Calculated properties

We ran RPBE on r2SCAN geometries on Rh diffusing by the vacancy mechanism in MoSi2 in I4/mmm, no. 139 (replacing molybdenum, with a molybdenum-site vacancy as its partner) (remark: not checked against measurements; an upper bound; activation energies built on it missed their lab check) and found that its migration barrier within the (001) plane is 5.59 eV, its upper limit on the migration energy for diffusion in all three dimensions is 6.83 eV and its energy of the highest solute–vacancy exchange transition state above the lowest-energy solute–vacancy pair is 3.56 eV.
We ran RPBE on r2SCAN geometries on Ca diffusing by the vacancy mechanism in Ti in P63/mmc, no. 194 (replacing titanium, with a titanium-site vacancy as its partner) (remark: not checked against measurements; a structure wasn't relaxed in its final electronic state) and found that its migration barrier in all three dimensions is 0.89 eV, its energy of the highest solute–vacancy exchange transition state above the lowest-energy solute–vacancy pair is 0.89 eV and its solute–vacancy binding enthalpy at 0 K (positive when the pair is bound) is 0.62 eV.
When Y diffusing by the vacancy mechanism in Cu in Fm-3m, no. 225 (replacing copper, with a copper-site vacancy as its partner) is calculated with DFT (r2SCAN) (remark: not checked against measurements), the migration barrier in all three dimensions is 0.88 eV and the solute–vacancy binding enthalpy at 0 K (positive when the pair is bound) is 0.75 eV.
When diffusion of the interstitial B along the Σ11 (113)[1-10] symmetric tilt grain boundary in fluorite NiSi2 is calculated with DFT (r2SCAN) (remark: not checked against measurements; some host atoms leave their sites in the lowest form), the diffusion barrier along [33-2] is 2.36 eV.
We ran optB86b-vdW on r2SCAN geometries on Ni interstitial migration in IrSi in Pnma, no. 62 (b is the shortest and c the longest lattice vector) (remark: not checked against measurements) and found that its diffusion barrier along [010] is 1.92 eV, its migration barrier in all three dimensions is 2.45 eV and its solution energy at the highest saddle point, relative to bulk Ni is 2.58 eV.
We ran DFT (r2SCAN) on Ru diffusing by the vacancy mechanism in NiAl in Pm-3m, no. 221 (starting from an Ru_Al–V_Al pair, whose minimum-energy arrangement puts Ru on the Ni sublattice) (remark: not checked against measurements; a lower, disordered structure isn't counted; an upper bound; activation energies built on it missed their lab check) and found that its migration barrier in all three dimensions is 2.44 eV and its energy of the highest solute–vacancy exchange transition state above the lowest-energy solute–vacancy pair is 1.34 eV.
When diffusion of the interstitial O along the coincidence interface of tetragonal WSi2(110) with Ti-terminated TiN(111) (periodic interface cell with 4:9 surface cells, 0.2° between the lattices, TiN strain 1.2% × 0.4%) is calculated with DFT-PBEsol (remark: the same calculation in r2SCAN missed its lab check; an idealized interface), the diffusion barrier along [-111] is 1.62 eV, the Ea for in-plane migration perpendicular to [-111] is 1.62 eV, the lowest-direction migration energy relative to bulk is 0.66 eV and the migration barrier in the easiest direction minus the bulk's, plus the segregation energy is -3.07 eV.
We ran optB86b-vdW on r2SCAN geometries on Cr interstitial migration in Zr in P63/mmc, no. 194 (remark: not checked against measurements; activation energies built on it missed their lab check) and found that its diffusion barrier along [001] is 0.09 eV.
We ran DFT (r2SCAN) on Cd diffusing by the vacancy mechanism in MoC in P-6m2, no. 187 (replacing molybdenum, with a molybdenum-site vacancy as its partner) (remark: not checked against measurements; activation energies built on it missed their lab check) and found that its migration barrier within the (001) plane is 3.71 eV, its upper limit on the migration energy for diffusion in all three dimensions is 3.82 eV and its energy of the highest solute–vacancy exchange transition state above the lowest-energy solute–vacancy pair is 2.04 eV.
When diffusion of the pair of substitutional B and a vacancy on Si sites in bulk tetragonal WSi2 is calculated with RPBE (remark: the same calculation in r2SCAN missed its lab check), the E_mig is 0.64 eV.
When Be diffusing by the vacancy mechanism in TiN in Fm-3m, no. 225 (replacing nitrogen, with a nitrogen-site vacancy as its partner) is calculated with DFT (r2SCAN) (remark: not checked against measurements; activation energies built on it missed their lab check), the migration barrier in all three dimensions is 2.46 eV and the energy of the highest solute–vacancy exchange transition state above the lowest-energy solute–vacancy pair is 2.30 eV.
When diffusion of the N vacancy along the Σ5 (210)[001] symmetric tilt grain boundary in rock-salt ZrN is calculated with RPBE (remark: not checked against measurements), the diffusion barrier along [001] is 1.88 eV, the diffusion barrier along [1-20] is 2.10 eV, the lowest-direction migration energy relative to bulk is -1.34 eV and the migration barrier in the easiest direction minus the bulk's, plus the segregation energy is -1.09 eV.